Calculated properties

Calculations on the reaction O-H* + Ti(OtBu)4 → O-Ti(OtBu)3* + tBuOH (first ligand exchange) on (101) surface of α-cristobalite SiO₂ with 4.9 Q³ silanols per nm² (lateral cell size 1.63 nm²) with HSE06-D3(BJ)//r²SCAN+rVV10 with a ωB97M-V cluster correction (remark: not checked against measurements) yield an adsorption energy prior to reaction (negative values indicate binding) of -1.34 eV, a reaction energy from separated reactants to separated products of -1.18 eV, a reaction energy ΔEr before product desorption, referenced to the separated reactants of -1.06 eV and a desorption energy of the gas-phase product of -0.12 eV.